First-principles data

At the r2SCAN+rVV10 level, a surface Mg atom (bonded to 5 O, and to F of the adsorbate; 0.2 Å above the adsorbate-free surface's top heavy atom) beside reacted HF (split into F (on Mg) and H (on O)) on bare MgO(100) (coverage 0.71 per nm²) (remark: other products may be lower) shows a length of the shortest magnesium–oxygen bond of 2.01 Å, a length of the longest magnesium–oxygen bond of 2.38 Å and a Mg–F bond length to the adsorbate of 1.94 Å.